First-principles data

MnPt (Pmma) by PBEsol → total magnetic moment per atom 0.0 Bohr magnetons per atom
CoFe (Pnma) by HSE06 → total magnetic moment per atom 2.5 Bohr magnetons per atom [measured: CoFe (Pm-3m): saturation moment per atom = 2.4 μB (nearly complete atomic order)]